Simulation summary

## InGa2B2P5 in R3m
optB88-vdW results
remark: doubtful: it includes the strain energy of another functional's geometry
formation energy per atom: -0.1 eV per atom